Simulation summary

| Compound | Case | Method | Remark | Result |
|---|---|---|---|---|
| the aqueous cleavage of the Si-O bond of Si(OSiH3)2Cl-OSiH3 (a cluster model of SiO2) by acid hydrolysis with H3O⁺ | 3 further explicit waters, etchant at 1 mol/L, an alternative to the lowest path found, associative path | ωB97M-V/SMD//B3LYP-D4 | this method missed its lab check; a structure keeps a stray imaginary mode; probably too high, as the hydronium must stay beside the bond | Gibbs energy barrier at 25 °C (largest rise from the reactants or any minimum reached first) 117.4 kJ/mol |
| HF₂⁻-mediated V–O bond scission in the V₂O₅ model cluster VO(OH)₂-OVO(OH)₂ in water | pathway with the entering group first bound to the metal, at 1 M etchant with 3 more explicit waters | ωB97M-V/SMD//B3LYP-D4 | this method missed its lab check; the metal has fewer neighbors than in many solids, so may react far more easily than its film; the metal may hold too few waters; ωB97M-V's barriers on metals are below measured ones; forms with a further bridge, which can be much lower, were left out | Gibbs energy barrier at 25 °C (largest rise from the reactants or any minimum reached first) 42.6 kJ/mol; log10 of the Eyring rate per bond in s⁻¹ (25 °C, 1 mol/L of etchant) 5.3 |
| the aqueous cleavage of the Si-N bond of Si(NH2)3-NH2 (a cluster model of silicon nitride) by H2SO4 | 3 further explicit waters, etchant at 1 mol/L, its parts already together, associative path | ωB97M-V/SMD//B3LYP-D4 | this method missed its lab check; ωB97M-V's Si-N barriers are far below those from measured etch rates | Gibbs energy barrier at 25 °C (largest rise from the reactants or any minimum reached first, even off the path) 43.5 kJ/mol; log10 of the Eyring rate per bond in s⁻¹ (25 °C, 1 mol/L of preassociated etchant) 5.2 |
| H₃PO₄-mediated Ga–O bond scission in [Ga(OH)₃–OSi(OH)₃]⁻ (Ga silicate cluster model) in water | pathway with the entering group first bound to the metal, at 1 M etchant with 3 more explicit waters | LC-ωPBE-D3(BJ)/SMD//B3LYP-D4 | this method missed its lab check; the metal has fewer neighbors than in many solids, so may react far more easily than its film; the metal may hold too few waters; ωB97M-V's barriers on metals are below measured ones; forms with a further bridge, which can be much lower, were left out | Gibbs energy barrier at 25 °C (largest rise from the reactants or any minimum reached first) 31.3 kJ/mol; log10 of the Eyring rate per bond in s⁻¹ (25 °C, 1 mol/L of etchant) 7.3 |
| breaking of the Ge-O bond in a cluster model of GeO₂, GeCl(OH)₂-OGeH₃, on reaction with HCl in the aqueous phase | 3 additional explicit water molecules, 1 M preassociated etchant, associative pathway | LC-ωPBE-D3(BJ)/SMD//B3LYP-D4 | this method missed its lab check | Gibbs energy barrier at 25 °C (largest rise from the reactants or any minimum reached first) 37.9 kJ/mol; log10 of the Eyring rate per bond in s⁻¹ (25 °C, 1 mol/L of preassociated etchant) 6.2 |
| breaking in water of the zirconium–oxygen bond of Zr(OH)₃-OZr(OH)₃, a cluster mimicking ZrO₂, by NH₂OH binding through its own oxygen | 3 additional explicit water molecules, 1 M etchant, direct pathway without adduct formation | LC-ωPBE-D3(BJ)/SMD//B3LYP-D4 | this method missed its lab check; the metal has fewer neighbors than in many solids, so may react far more easily than its film; the metal may hold too few waters; ωB97M-V's barriers on metals are below measured ones; forms with a further bridge, which can be much lower, were left out | Gibbs energy barrier at 25 °C (largest rise from the reactants or any minimum reached first) 50.2 kJ/mol; log10 of the Eyring rate per bond in s⁻¹ (25 °C, 1 mol/L of etchant) 4.0 |
| oxidation by aqueous H₂O₂ of the Si-Si bond at a (100)-like SiH₂-Si edge site of the H-terminated Si10 cage model of silicon | extra explicit H2O: 3, etchant: 1 mol/L, reaction type: multistep oxidation | PBE0-D3(BJ)/SMD//B3LYP-D4 | this method missed its lab check; a lower path may exist | Gibbs energy barrier at 25 °C (largest rise from the reactants or any minimum reached first) 125.1 kJ/mol; log10 of the Eyring rate per bond in s⁻¹ (25 °C, 1 mol/L of etchant) -9.1 |
| silicon nitride wet-etch step in which aqueous H₃O⁺ breaks the Si-N bond of the model cluster Si(NHSiH₃)₂F-NHSiH₃ by acid hydrolysis | 3 added explicit waters, c(etchant) = 1 mol/L, along the associative path | ωB97M-V/SMD//B3LYP-D4 | this method missed its lab check; ωB97M-V's Si-N barriers are far below those from measured etch rates | Gibbs energy barrier at 25 °C (largest rise from the reactants or any minimum reached first) 46.6 kJ/mol; log10 of the Eyring rate per bond in s⁻¹ (25 °C, 1 mol/L of etchant) 4.6; log10 of the second-order Eyring rate constant per bond in L mol⁻¹ s⁻¹ (25 °C, dilute limit) 4.6 |
| aqueous oxidation of the Si-Si bond of Si(OSiH3)(SiH3)(OH)-SiH3 (a cluster model of silicon with oxygen) by peracetic acid | extra explicit H2O: 3, etchant: 1 mol/L, reaction type: multistep oxidation | ωB97M-V/C-PCM//B3LYP-D4 | this method missed its lab check | Gibbs energy barrier at 25 °C (largest rise from the reactants or any minimum reached first) 89.8 kJ/mol; log10 of the Eyring rate per bond in s⁻¹ (25 °C, 1 mol/L of etchant) -2.9 |
| aqueous oxidation of the Si-Si bond of Si(OH)-Si under the dimer of a nine-atom cage cut from Si(100) and capped with H (a cluster model of silicon) by peracetic acid | extra explicit H2O: 3, etchant: 1 mol/L, reaction type: multistep oxidation | ωB97M-V/C-PCM//B3LYP-D4 | this method missed its lab check | Gibbs energy barrier at 25 °C (largest rise from the reactants or any minimum reached first) 91.4 kJ/mol; log10 of the Eyring rate per bond in s⁻¹ (25 °C, 1 mol/L of etchant) -3.2 |
| the aqueous cleavage of the Si-H bond of SiH2(SiH3)-H (a cluster model of silicon) by water | 3 further explicit waters, in pure water, direct path with no adduct | DLPNO-CCSD(T)/CBS//B3LYP-D4 plus ωB97M-V/SMD solvation | this method missed its lab check | Gibbs energy barrier at 25 °C (largest rise from the reactants or any minimum reached first) 145.9 kJ/mol; log10 of the Eyring rate per bond in s⁻¹ (25 °C, in pure water) -12.8 |
| HF₂⁻-mediated Si–Ge bond scission in the SiGe model cluster SiH₃-GeH₃ in water | 3 added explicit waters, c(etchant) = 1 mol/L, along the associative path | ωB97M-V/C-PCM//B3LYP-D4 | this method missed its lab check; ωB97M-V's barriers for Ge and SiGe are far above those from measured etch rates | Gibbs energy barrier at 25 °C (largest rise from the reactants or any minimum reached first) 82.8 kJ/mol; log10 of the Eyring rate per bond in s⁻¹ (25 °C, 1 mol/L of etchant) -1.7 |
| the aqueous cleavage of the Ge-Si bond of Ge(SiH3)(OH)2-SiH3 (a cluster model of SiGe) by water | 3 further explicit waters, in pure water, an alternative to the lowest path found, direct path with no adduct | PBE0-D3(BJ)/SMD//B3LYP-D4 | this method missed its lab check; ωB97M-V's barriers for Ge and SiGe are far above those from measured etch rates | Gibbs energy barrier at 25 °C (largest rise from the reactants or any minimum reached first) 154.2 kJ/mol |
| the aqueous oxidation of the Si-Si bond of SiH2-SiH2 in the ring SiH2(SiH2)5 (a cluster model of amorphous silicon) by HO2⁻ | 3 further explicit waters, etchant at 1 mol/L, multistep oxidation | PBE0-D3(BJ)/SMD//B3LYP-D4 | this method missed its lab check | Gibbs energy barrier at 25 °C (largest rise from the reactants or any minimum reached first) 43.6 kJ/mol; log10 of the Eyring rate per bond in s⁻¹ (25 °C, 1 mol/L of etchant) 5.2 |
| Si–N bond-breaking reaction of Si(NH₂)₃-NHSiH₃ (a cluster representing silicon nitride) with HF and H₃PO₄ in water | 3 additional explicit water molecules, 1 M preassociated etchant, alternative associative pathway, not the lowest path found | r2SCAN-D4/SMD//B3LYP-D4 | this method missed its lab check; the vibrations don't confirm a saddle; ωB97M-V's Si-N barriers are far below those from measured etch rates | Gibbs energy barrier at 25 °C (largest rise from the reactants or any minimum reached first) 97.1 kJ/mol |
| oxidation of the Si–Sn bond in the SiGeSn cluster model SiH₃-SnH₃ by H₂O₂ in aqueous solution | microsolvated by 3 additional H2O, etchant at 1 M, multistep oxidative route, not the lowest identified | DLPNO-CCSD(T)/CBS//B3LYP-D4 plus ωB97M-V/SMD solvation | this method missed its lab check | Gibbs energy barrier at 25 °C (largest rise from the reactants or any minimum reached first) 128.8 kJ/mol |
| the aqueous cleavage of the Ge-H bond of GeH(GeH3)2-H (a cluster model of germanium) by HF | 2 further explicit waters, etchant at 1 mol/L, direct path with no adduct | LC-ωPBE-D3(BJ)/SMD//B3LYP-D4 | this method missed its lab check; ωB97M-V's barriers for Ge and SiGe are far above those from measured etch rates | Gibbs energy barrier at 25 °C (largest rise from the reactants or any minimum reached first) 156.5 kJ/mol; log10 of the Eyring rate per bond in s⁻¹ (25 °C, 1 mol/L of etchant) -14.6 |
| aqueous cleavage of the Si-O bond of Si(OH)3-OAs(OH)2 (a cluster model of arsenic-doped oxide) by F⁻ | 3 added explicit waters, c(etchant) = 1 mol/L, along the associative path | r2SCAN-D4/SMD//B3LYP-D4 | this method missed its lab check | Gibbs energy barrier at 25 °C (largest rise from the reactants or any minimum reached first) 34.0 kJ/mol; log10 of the Eyring rate per bond in s⁻¹ (25 °C, 1 mol/L of etchant) 6.8 |
| breaking of the Sc-N bond in a cluster model of ScN, Sc(OH)₂(H₂O)-NHSc(OH)₂(H₂O), on reaction with HCl in the aqueous phase | 3 extra explicit H2O, [preassociated etchant] = 1 M, via initial coordination of the entering group to the metal | r2SCAN-D4/SMD//B3LYP-D4 | this method missed its lab check; the metal has fewer neighbors than in many solids, so may react far more easily than its film; the metal may hold too few waters; ωB97M-V's barriers on metals are below measured ones; forms with a further bridge, which can be much lower, were left out | Gibbs energy barrier at 25 °C (largest rise from the reactants or any minimum reached first) 51.4 kJ/mol; log10 of the Eyring rate per bond in s⁻¹ (25 °C, 1 mol/L of preassociated etchant) 3.8 |
| the aqueous cleavage of the Si-O bond of Si(OSiH3)(OH)2-OSiH3 (a cluster model of SiO2) by water (helped by ethylenediamine) | 3 further explicit waters, etchant at 1 mol/L, associative path | r2SCAN-D4/SMD//B3LYP-D4 | this method missed its lab check | Gibbs energy barrier at 25 °C (largest rise from the reactants or any minimum reached first) 56.0 kJ/mol; log10 of the Eyring rate per bond in s⁻¹ (25 °C, 1 mol/L of etchant) 3.0 |
| Ga(OH)₂(H₂O)–AsH₂ + H₃O⁺(aq) (Ga–As acid hydrolysis, GaAs cluster model) | 1 M etchant, +3 explicit H2O, hydrolytic cleavage | LC-ωPBE-D3(BJ)/SMD//B3LYP-D4 | this method missed its lab check; the metal has fewer neighbors than in many solids, so may react far more easily than its film; the metal may hold too few waters; ωB97M-V's barriers on metals are below measured ones | Gibbs energy barrier at 25 °C (largest rise from the reactants or any minimum reached first) 55.6 kJ/mol; log10 of the Eyring rate per bond in s⁻¹ (25 °C, 1 mol/L of etchant) 3.1 |
| cleavage of the SiF-Si bond beneath the dimer of the H-capped Si9 cage model of Si(100) by HF₂⁻ in water | 3 added explicit waters, c(etchant) = 1 mol/L, along the associative path | LC-ωPBE-D3(BJ)/SMD//B3LYP-D4 | this method missed its lab check; rough, as its top isn't a saddle; B3LYP-D4 and ωB97M-V disagree, so the saddle may be misplaced | Gibbs energy barrier at 25 °C (largest rise from the reactants or any minimum reached first) 101.9 kJ/mol; log10 of the Eyring rate per bond in s⁻¹ (25 °C, 1 mol/L of etchant) -5.1 |
| water-induced Ge–Si bond scission in aqueous Ge(SiH₃)₂(OH)-SiH₃ (a molecular model of SiGe) | direct reaction in pure water with 3 more waters included explicitly, no intermediate adduct | PBE0-D3(BJ)/SMD//B3LYP-D4 | this method missed its lab check; ωB97M-V's barriers for Ge and SiGe are far above those from measured etch rates | Gibbs energy barrier at 25 °C (largest rise from the reactants or any minimum reached first) 159.8 kJ/mol; log10 of the Eyring rate per bond in s⁻¹ (25 °C, in pure water) -15.2 |
| the aqueous cleavage of the Si-O bond of SiF2-O in the ring SiF2O(SiH2O)3 (a cluster model of SiO2) by water | 3 further explicit waters, in pure water, an alternative to the lowest path found, associative path | r2SCAN-D4/SMD//B3LYP-D4 | this method missed its lab check | Gibbs energy barrier at 25 °C (largest rise from the reactants or any minimum reached first) 42.0 kJ/mol |